Formula  Space group  Case  Theory  Remark  ΔEf [eV/atom]  observed
hafnium tin selenide (HfSnSe4)  No. 44  -  MS0  doubtful: it includes the strain energy of another functional's geometry  -0.79  -
LuSbO4  No. 141  -  MS-PBEl  -  -2.14  -
Lu2O2Cl5  Cmmm  -  HSE  doubtful: it includes the strain energy of another functional's geometry  -1.39  -
Cu2GeS3  No. 8  Cm order  DFT-LDA  -  -0.40  Cu2GeS3 (Cc): formation enthalpy -0.39 eV/atom (298 K, EMF)